* tetragonal-phase ZrO2 with space group P42/nmc, in-plane cell vectors of the polar phase's (001) plane scaled by +1% biaxial strain, own orientation of lowest energy: r²SCAN (remark: the same calculation in r2SCAN+rVV10 missed its lab check) orientationally averaged static dielectric constant, clamped cell 73.9, strain-clamped static relative permittivity normal to the film, fourfold axis perpendicular to the film normal 98.1, lowest principal low-frequency permittivity at constant strain, electronic plus ionic 17.4, ε2^S (static, ε1^S ≤ ε2^S ≤ ε3^S, principal values) 98.0, highest principal component of the static clamped-strain permittivity 106.2
* polar o-ZrO2 with 3.12% of the cations replaced by Co and 1.56% of the O sites left vacant as compensation, stress-free, Zr31CoO63 SQS supercell, one configuration: r2SCAN+rVV10 orientationally averaged static dielectric constant, clamped cell 25.0, εa at fixed strain (static, long axis) 21.3, b-axis static k value at fixed strain 26.3, static dielectric constant parallel to the polarization axis c at constant strain 27.5
* (Y, F) co-doped rutile TiO2 with 1 Y replacing Ti and 1 F replacing O in 16 formula units, single-domain Cm phase, lowest-energy configuration sampled, clamped at its stress-free lattice, 0 K, parent rutile axes ordered a ≤ b: GGA-PBEsol (remark: the same calculation in r2SCAN+rVV10 missed its lab check; the rutile cell can't hold a distortion that may lower it; a very soft mode makes the permittivity uncertain along one axis; functionals disagree on how polar it is; the cell is polar, so this may be a frozen ferroelectric's response; undoped rutile TiO2 comes out much too soft) average static permittivity ⟨εs⟩ 560, static εr (E ∥ a) 610, static permittivity in the b direction 610, c-axis static dielectric constant 474
* O-deficient, Sm-doped monoclinic ZrO2 (P21/c), 12.5% of cation sites holding Sm and 3.12% of O sites empty for charge neutrality, stress-free, Zr28Sm4O62 SQS supercell, one configuration: HSE orientationally averaged static dielectric constant, clamped cell 19.6, lowest principal low-frequency permittivity at constant strain, electronic plus ionic 17.0, ε2^S (static, ε1^S ≤ ε2^S ≤ ε3^S, principal values) 20.1, highest principal component of the static clamped-strain permittivity 21.7
* Ba-alloyed SrTiO3 perovskite with 4 Ba on the Sr sublattice per 8 formula units, one quasi-random cell, stress-free, space group Cc, pseudocubic axes a ≤ b ≤ c, single domain at 0 K and fixed strain: LDA (remark: the same calculation in r2SCAN+rVV10 missed its lab check; functionals disagree over twofold along one direction; the cell is polar, so this may be a frozen ferroelectric's response; omits the quantum motion that keeps real SrTiO3 non-polar) average static permittivity ⟨εs⟩ 299, static εr (E ∥ a) 358, static permittivity in the b direction 358, c-axis static dielectric constant 181
* tetragonal (P42/nmc) ZrO2 with Ce on 12.5% of the cation sites, with the dopants filling adjacent cation planes in turn, normal to the polar phase's b axis, stress-free, Zr28Ce4O64 cell: GGA-PBEsol (remark: the same calculation in r2SCAN+rVV10 missed its lab check) orientationally averaged static dielectric constant, clamped cell 49.0, lowest principal low-frequency permittivity at constant strain, electronic plus ionic 22.5, ε2^S (static, ε1^S ≤ ε2^S ≤ ε3^S, principal values) 58.4, highest principal component of the static clamped-strain permittivity 66.3
* polar o-Hf0.5Zr0.5O2 with 3.12% of the cations replaced by Co and 1.56% of the O sites left vacant as compensation, stress-free, Zr16Hf15CoO63 SQS supercell, one configuration: LDA (remark: the gap is narrow, which makes responses unsure) orientationally averaged static dielectric constant, clamped cell 23.0, εa at fixed strain (static, long axis) 20.2, b-axis static k value at fixed strain 24.7, static dielectric constant parallel to the polarization axis c at constant strain 24.1
* polar o-Hf0.5Zr0.5O2 with 12.5% of the cations replaced by Y and 3.12% of the O sites left vacant as compensation, (001) film, in-plane biaxial strain 0%, a single quasi-random Hf14Zr14Y4O62 configuration: LDA (remark: not checked against measurements) orientationally averaged static dielectric constant, clamped cell 24.5, clamped out-of-plane dielectric constant of the film (static) 28.2, tr(ε∞)/3 5.14, εa at fixed strain (static, long axis) 20.6, b-axis static k value at fixed strain 24.6, static dielectric constant parallel to the polarization axis c at constant strain 28.2
* P21/c-phase ZrO2 doped with silicon (6.25% of cations) and containing uncompensated oxygen vacancies (3.12% of oxygen sites), stress-free, Zr30Si2O62 SQS supercell, one configuration: HSE (remark: not checked against measurements) orientationally averaged static dielectric constant, clamped cell 19.8, tr(ε∞)/3 4.80, lowest principal low-frequency permittivity at constant strain, electronic plus ionic 16.3, ε2^S (static, ε1^S ≤ ε2^S ≤ ε3^S, principal values) 19.4, highest principal component of the static clamped-strain permittivity 23.6
* tetragonal (P42/nmc) ZrO2 with Y on 6.25% of the cation sites, Gd on 6.25% of the cation sites and compensating vacancies on 3.12% of the O sites, stress-free, one quasi-random Zr28Y2Gd2O62 cell: r2SCAN+rVV10 (remark: this method missed its lab check) orientationally averaged static dielectric constant, clamped cell 34.5, lowest principal low-frequency permittivity at constant strain, electronic plus ionic 30.2, ε2^S (static, ε1^S ≤ ε2^S ≤ ε3^S, principal values) 35.1, highest principal component of the static clamped-strain permittivity 38.1
* TiO2 (anatase, 8 f.u. cell, 1 Hf in place of Ti), single-domain P-4 film, (001) orientation, biaxial strain of -2%, a ≤ b along the ideal anatase axes, fixed cell at 0 K: r2SCAN+rVV10 with PBEsol's Born charges and ε∞ (remark: this method missed its lab check) average static permittivity ⟨εs⟩ 35.2, static dielectric constant perpendicular to the film 24.9, static εr (E ∥ a) 40.4, static permittivity in the b direction 40.4, c-axis static dielectric constant 24.9
* ZrO2:Ce (Pca2₁, Ce on 6.25% of cation sites), (111) film, in-plane biaxial strain -1%, a single quasi-random Zr30Ce2O64 configuration: GGA-PBEsol (remark: not checked against measurements) orientationally averaged static dielectric constant, clamped cell 27.1, clamped out-of-plane dielectric constant of the film (static) 27.9, tr(ε∞)/3 5.68, εa at fixed strain (static, long axis) 23.1, b-axis static k value at fixed strain 29.0, static dielectric constant parallel to the polarization axis c at constant strain 29.2
* C-doped monoclinic HfO2 (P21/c) with 3.12% of cation sites substituted, stress-free, Hf31CO64 SQS supercell, one configuration: HSE orientationally averaged static dielectric constant, clamped cell 16.4, lowest principal low-frequency permittivity at constant strain, electronic plus ionic 14.3, ε2^S (static, ε1^S ≤ ε2^S ≤ ε3^S, principal values) 16.9, highest principal component of the static clamped-strain permittivity 17.9
* O-deficient, Er-doped monoclinic HfO2 (P21/c), 6.25% of cation sites holding Er and 1.56% of O sites empty for charge neutrality, stress-free, Hf30Er2O63 SQS supercell, one configuration: r2SCAN+rVV10 orientationally averaged static dielectric constant, clamped cell 16.9, lowest principal low-frequency permittivity at constant strain, electronic plus ionic 14.3, ε2^S (static, ε1^S ≤ ε2^S ≤ ε3^S, principal values) 17.5, highest principal component of the static clamped-strain permittivity 19.0
* t-HfO2 (space group P42/nmc) with 6.25% Si placed in adjacent cation planes in turn, the planes perpendicular to b of the polar phase, no applied stress or strain, modeled with a Hf30Si2O64 cell: GGA-PBEsol (remark: the same calculation in r2SCAN+rVV10 missed its lab check; functionals disagree widely) orientationally averaged static dielectric constant, clamped cell 50.9, lowest principal low-frequency permittivity at constant strain, electronic plus ionic 22.4, ε2^S (static, ε1^S ≤ ε2^S ≤ ε3^S, principal values) 52.3, highest principal component of the static clamped-strain permittivity 78.1
* erbium-doped tetragonal ZrO2 (space group P42/nmc) with Er on 12.5% of its cation sites and compensating vacancies on 3.12% of its O sites, stress-free, Zr28Er4O62 SQS supercell, one configuration: r²SCAN (remark: the same calculation in r2SCAN+rVV10 missed its lab check) orientationally averaged static dielectric constant, clamped cell 35.6, lowest principal low-frequency permittivity at constant strain, electronic plus ionic 28.7, ε2^S (static, ε1^S ≤ ε2^S ≤ ε3^S, principal values) 36.6, highest principal component of the static clamped-strain permittivity 41.7
* tetragonal (P42/nmc) ZrO2 with Sc on 18.8% of the cation sites and compensating vacancies on 4.69% of the O sites, stress-free, one quasi-random Zr26Sc6O61 cell: r²SCAN (remark: the same calculation in r2SCAN+rVV10 missed its lab check) orientationally averaged static dielectric constant, clamped cell 30.8, lowest principal low-frequency permittivity at constant strain, electronic plus ionic 24.3, ε2^S (static, ε1^S ≤ ε2^S ≤ ε3^S, principal values) 32.5, highest principal component of the static clamped-strain permittivity 35.7
* anatase TiO2 with 1 Er for Ti and 1 F for O in 8 formula units, lowest arrangement found, stress-free, space group Cm, the ideal anatase cell's axes a ≤ b, single domain at 0 K and fixed strain: LDA (remark: the same calculation in r2SCAN+rVV10 missed its lab check; functionals disagree over twofold along one direction; functionals disagree on whether it's polar; the cell is polar, so this may be a frozen ferroelectric's response) average static permittivity ⟨εs⟩ 48.2, static εr (E ∥ a) 36.6, static permittivity in the b direction 85.0, c-axis static dielectric constant 22.9
* polar orthorhombic HfO2 containing Sn on 3.12% of cation sites and uncompensated V_O on 1.56% of O sites, stress-free, Hf31SnO63 SQS supercell, one configuration: LDA (remark: not checked against measurements) orientationally averaged static dielectric constant, clamped cell 21.7, tr(ε∞)/3 5.27, εa at fixed strain (static, long axis) 19.6, b-axis static k value at fixed strain 23.6, static dielectric constant parallel to the polarization axis c at constant strain 22.0
* Pca2₁ ZrO2 with 12.5% Gd on cation sites and 6.25% F on anion sites, stress-free, Zr28Gd4O60F4 SQS supercell, one configuration: r2SCAN+rVV10 orientationally averaged static dielectric constant, clamped cell 24.3, εa at fixed strain (static, long axis) 20.9, b-axis static k value at fixed strain 25.3, static dielectric constant parallel to the polarization axis c at constant strain 26.6
* perovskite-structured LaScO3, (111)-oriented film under -2% biaxial strain, space group P21/c, pseudocubic axes with a ≤ b ≤ c, single domain, 0 K, constant strain: GGA-PBEsol (remark: not checked against measurements) average static permittivity ⟨εs⟩ 28.8, static dielectric constant perpendicular to the film 29.5, static εr (E ∥ a) 28.7, static permittivity in the b direction 28.8, c-axis static dielectric constant 28.8
* monoclinic (P21/c) ZrO2 with Sc on 6.25% of the cation sites and compensating vacancies on 1.56% of the O sites, clamped to the polar phase's (001) plane at +1% biaxial strain, in its own lowest orientation, one quasi-random Zr30Sc2O63 cell: GGA-PBEsol (remark: not checked against measurements) orientationally averaged static dielectric constant, clamped cell 21.0, static relative permittivity perpendicular to the film plane, strain held fixed, long axis along the normal and twofold axis lying in the plane 17.5, tr(ε∞)/3 5.27, lowest principal low-frequency permittivity at constant strain, electronic plus ionic 17.3, ε2^S (static, ε1^S ≤ ε2^S ≤ ε3^S, principal values) 22.6, highest principal component of the static clamped-strain permittivity 23.0
* polar o-HfO2 with 12.5% of the cations replaced by Al and 3.12% of the O sites left vacant as compensation, (001) film, in-plane biaxial strain +2%, a single quasi-random Hf28Al4O62 configuration: LDA (remark: not checked against measurements; a more distorted form of the stress-free polar phase is lower) orientationally averaged static dielectric constant, clamped cell 23.9, clamped out-of-plane dielectric constant of the film (static) 26.1, tr(ε∞)/3 4.89, εa at fixed strain (static, long axis) 19.6, b-axis static k value at fixed strain 26.1, static dielectric constant parallel to the polarization axis c at constant strain 26.1
* polar o-Hf0.5Zr0.5O2 with 6.25% of the cations replaced by Er and 1.56% of the O sites left vacant as compensation, (001) film, in-plane biaxial strain -2%, a single quasi-random Hf15Zr15Er2O63 configuration: r2SCAN+rVV10 (remark: not checked against measurements) orientationally averaged static dielectric constant, clamped cell 21.5, clamped out-of-plane dielectric constant of the film (static) 24.0, tr(ε∞)/3 4.84, εa at fixed strain (static, long axis) 18.5, b-axis static k value at fixed strain 21.9, static dielectric constant parallel to the polarization axis c at constant strain 24.0
* monoclinic (P21/c) Hf0.5Zr0.5O2 with Eu on 6.25% of the cation sites and compensating vacancies on 1.56% of the O sites, stress-free, one quasi-random Hf15Zr15Eu2O63 cell: r²SCAN orientationally averaged static dielectric constant, clamped cell 18.8, lowest principal low-frequency permittivity at constant strain, electronic plus ionic 15.7, ε2^S (static, ε1^S ≤ ε2^S ≤ ε3^S, principal values) 19.6, highest principal component of the static clamped-strain permittivity 21.1
* tetragonal (P42/nmc) ZrO2 with Y on 6.25% of the cation sites and compensating vacancies on 1.56% of the O sites, with the dopants filling adjacent cation planes in turn, normal to the polar phase's b axis, stress-free, Zr30Y2O63 cell: r²SCAN (remark: the same calculation in r2SCAN+rVV10 missed its lab check) orientationally averaged static dielectric constant, clamped cell 48.3, lowest principal low-frequency permittivity at constant strain, electronic plus ionic 20.5, ε2^S (static, ε1^S ≤ ε2^S ≤ ε3^S, principal values) 61.7, highest principal component of the static clamped-strain permittivity 62.7
* Hf0.5Zr0.5O2 in the polar orthorhombic Pca2_1 structure with La replacing 6.25% and Ga replacing 6.25% of the cations, charge-balanced by vacancies on 3.12% of the O sites, stress-free, Hf14Zr14La2Ga2O62 SQS supercell, one configuration: LDA orientationally averaged static dielectric constant, clamped cell 23.2, εa at fixed strain (static, long axis) 21.2, b-axis static k value at fixed strain 23.3, static dielectric constant parallel to the polarization axis c at constant strain 25.0
* polar o-ZrO2 with 6.25% of the cations replaced by Al and 1.56% of the O sites left vacant as compensation, (001) film, in-plane biaxial strain -1%, a single quasi-random Zr30Al2O63 configuration: GGA-PBEsol (remark: not checked against measurements) orientationally averaged static dielectric constant, clamped cell 29.4, clamped out-of-plane dielectric constant of the film (static) 37.9, tr(ε∞)/3 5.40, εa at fixed strain (static, long axis) 22.2, b-axis static k value at fixed strain 28.1, static dielectric constant parallel to the polarization axis c at constant strain 37.9
* ZrO2 in the polar orthorhombic Pca2_1 structure with Al replacing 3.12% and Ga replacing 3.12% of the cations, charge-balanced by vacancies on 1.56% of the O sites, stress-free, Zr30AlGaO63 SQS supercell, one configuration: r²SCAN orientationally averaged static dielectric constant, clamped cell 29.0, εa at fixed strain (static, long axis) 21.5, b-axis static k value at fixed strain 29.3, static dielectric constant parallel to the polarization axis c at constant strain 36.1
* monoclinic (P21/c) Hf0.5Zr0.5O2 with Sb on 18.8% of the cation sites and compensating vacancies on 4.69% of the O sites, stress-free, one quasi-random Hf13Zr13Sb6O61 cell: LDA orientationally averaged static dielectric constant, clamped cell 21.3, lowest principal low-frequency permittivity at constant strain, electronic plus ionic 18.2, ε2^S (static, ε1^S ≤ ε2^S ≤ ε3^S, principal values) 21.4, highest principal component of the static clamped-strain permittivity 24.2
* polar orthorhombic (Pca21) ZrO2 with Sc on 6.25% of the cation sites and Mo on 3.12% of the cation sites, stress-free, Zr29Sc2MoO64 SQS supercell, one configuration: r²SCAN orientationally averaged static dielectric constant, clamped cell 27.8, εa at fixed strain (static, long axis) 22.1, b-axis static k value at fixed strain 30.0, static dielectric constant parallel to the polarization axis c at constant strain 31.5
* O-deficient, Co-doped monoclinic HfO2 (P21/c), 9.38% of cation sites holding Co and 4.69% of O sites empty for charge neutrality, stress-free, Hf29Co3O61 SQS supercell, one configuration: HSE orientationally averaged static dielectric constant, clamped cell 16.1, lowest principal low-frequency permittivity at constant strain, electronic plus ionic 14.3, ε2^S (static, ε1^S ≤ ε2^S ≤ ε3^S, principal values) 16.8, highest principal component of the static clamped-strain permittivity 17.4